{"formula": "KReH2Cl8", "sg": "P-1", "xc": "r2SCAN+rVV10", "formation energy per atom [eV atom⁻¹]": -1.05}